{"formula": "Au1 Se3 Sr1 Y1", "sg": "P2₁/m, monoclinic", "xc": "r2SCAN with spin–orbit coupling", "band gap Eg including spin-orbit coupling (r2SCAN) [eV]": 0.40}